Simulation summary

zinc-blende silicon carbide, Cu interstitial defect, charge state +1 / r2SCAN / separation between the copper atom and each of its 4 nearest carbon atoms: 1.97 Å / k_stretch(Cu–C) for the 4 nearest C atoms: 9.7 eV/Å² / separation between the copper atom and each of its 6 nearest silicon atoms: 2.30 Å / k_stretch(Cu–Si) for the 6 nearest Si atoms: 5.7 eV/Å²